We ran r2SCAN meta-GGA on an O atom (bonded to 2 In, 1 Ga and 1 Zn; 3.29 Å from the defect) at an O vacancy (charge 0; the missing O was bonded to 3 In and 1 Ga; nearest metals Ga at 1.4 Å, In at 1.9 Å, In at 2.2 Å, In at 2.6 Å and Ga at 3.4 Å) in non-crystalline InGaZnO4 (remark: such values missed their lab check; a learned potential made the glass) and found that its ¹⁷O C_Q is -1.63 MHz and its quadrupolar asymmetry parameter ηQ is 0.52.